Simulation summary

clean (-111) surface of monoclinic ZrO2, ordered monolayer of the phosphonic acid C12H11O3P (R-PO(OH)2 → RPO3H* + H*, R = biphenyl-4-yl, H* on a surface anion)
functional: BEEF-vdW on rev-vdW-DF2 geometries
remark: this kind of calculation missed its lab check; at one density or more, a proton has passed between the heads, so the equation gives their average form; at one density or more, protons moved, so the layer isn't quite the equation's product
coverage Γ with the lowest energy per adsorbed molecule (2.25 or 4.51): 2.25 molecules/nm²

clean alpha-Al2O3 (1-102), ordered monolayer of the thiol C10H5F17S (R-SH → RS* + H*, R = 1H,1H,2H,2H-perfluorodecyl, H* on a surface anion)
functional: r²SCAN+rVV10 on rev-vdW-DF2 geometries
remark: this kind of calculation missed its lab check
grafting density giving the lowest per-molecule energy (of 2.05, 2.74 and 3.08): 2.05 molecules/nm²

clean h-La2O3(0001) surface, ordered monolayer of the sulfonic acid C6H6O3S (R-SO3H → RSO3* + H*, R = phenyl, H* on a surface anion)
functional: BEEF-vdW on rev-vdW-DF2 geometries
remark: this kind of calculation missed its lab check; at one density or more, includes a rearrangement of the surface
grafting density giving the lowest per-molecule energy (of 2.99, 3.74 and 4.99): 2.99 molecules/nm²

adsorbate-free RuAl(110), ordered monolayer of the phosphonic acid C11H26NO3P (R-PO(OH)2 → RPO3H* + ½ H2, R = 11-aminoundecyl)
functional: optB88-vdW on rev-vdW-DF2 geometries
remark: this kind of calculation missed its lab check; r2SCAN+rVV10's magnetism here may be an artefact
coverage Γ with the lowest energy per adsorbed molecule (3.19 or 3.99): 3.19 molecules/nm²